| Crystal | Symmetry | System | experiment | Functional | Formation energy [eV/atom] |
|---|---|---|---|---|---|
| Ba2BiCoO5 | P21, No. 4 | - | - | r2SCAN+U | -2.1 |
| Bi2NiO5 | P21/c, No. 14 | - | - | r2SCAN+U+rVV10 | -1.2 |
| Na2CuSb | Cmcm | - | - | HSEsol | -0.4 |
| NbVS4 | Pmmn, No. 59 | - | - | r2SCAN+rVV10 | -1.1 |
| V4CrRh | P63/mmc, No. 194 | - | - | r2SCAN | 0.1 |
| TiNbNi2 | R3m, No. 160 | - | - | r2SCAN | -0.3 |
| Si5C2O14 | P-4n2, No. 118 | - | - | PBE0 | -2.4 |
| MgMn4AlB4 | Pmmm, No. 47 | - | - | r2SCAN | -0.3 |
| MnWSiS6 | P21/m, No. 11 | - | - | r2SCAN+rVV10 | -0.8 |
| MnNi3 | P63/mmc, No. 194 | - | - | r2SCAN | -0.2 |
| La2PdS5 | P-1 | - | - | r2SCAN+rVV10 | -1.6 |
| Ca2CuSnGeAs | P21/m | - | - | r2SCAN | -0.6 |
| In5BiSe | P3, No. 143 | - | - | r2SCAN+rVV10 | -0.1 |
| NiAs-type ferrous sulfide | P63/mmc, No. 194 | - | formation enthalpy -22.72 kcal/mol (NiAs type, 298 K) | r2SCAN+rVV10 | -0.5 |
| VPO5 | P21/m | no spin | VPO5 (phase not stated): formation enthalpy -1658.5 kJ/mol (298 K) | r2SCAN | -2.2 |
| HfCoP | Pnma, No. 62 | - | - | r2SCAN | -1.1 |
| Ta3Ni2Ga | C2/m, No. 12 | - | - | r2SCAN | -0.3 |
| W3Re5C8 | P-6m2, No. 187 | - | - | r2SCAN | 0.0 |
| MgAu | I41/amd, No. 141 | - | - | r2SCAN | -0.5 |
| MnRu2Se5 | Cmc21, No. 36 | - | - | r2SCAN | -0.6 |
| NiGeWO6 | P-421m, No. 113 | - | - | r2SCAN+U | -1.9 |
| MgGe2Se5 | P-1, No. 2 | - | - | r2SCAN+rVV10 | -0.5 |
| LaGeO2(PO4) | P21/c, No. 14 | - | - | r2SCAN+rVV10 | -2.7 |
| Y3N | C2/m, No. 12 | - | - | r2SCAN | -0.9 |
| Ni2GaAlS5 | C2/m | - | - | r2SCAN+rVV10 | -0.8 |
| MnV4Te4 | Cm, No. 8 | - | - | r2SCAN+rVV10 | -0.5 |
| Cu2P2O7 | Fdd2 | - | - | r2SCAN | -1.8 |
| SrMn2Co2GaAl2As | P4mm, No. 99 | - | - | r2SCAN | -0.4 |
| CaMgRh2O5 | Cmcm, No. 63 | - | - | r2SCAN | -1.9 |
| CoRuO2(BO3) | P212121, No. 19 | - | - | r2SCAN+U | -1.7 |
| Sc3ZrN | P3m1 | - | - | r2SCAN | -0.8 |
| ZnInGeN3 | Cc, No. 9 | - | - | r2SCAN | -0.2 |